Simulation summary

H3AlO3 (P212121) / PBE+D3(BJ) / E_form: -1.79 eV per atom; vs experiment: H3AlO3 (phase not stated): formation enthalpy -1277 kJ/mol, or -1.891 eV/atom (298 K)
Ba2Sr2V3O10 (Fmm2) / PBE+U / E_form: -2.93 eV per atom